DFT results

Compound; Symmetry; Functional; Average electron effective mass [m0]
CdCu2SiSe4; I-42m; HSE06; 0.14
SrCaSc4O8; F-43m; MS1; 0.92
PbZn3Se3Te; Pmm2; HISS; 0.31
K₂AlInO₄; P2/m; r2SCAN+D3(BJ); 0.36